[r2SCAN meta-GGA] PtNi3Si4 (space group Cmc21), +0.75% shear strain between [100] and [010]: calculated E_gap = 0.00 eV
[evGW@r2SCAN] ordered Cd2Ge0.5Si0.5O4 (space group P2/m): calculated E_gap = 2.57 eV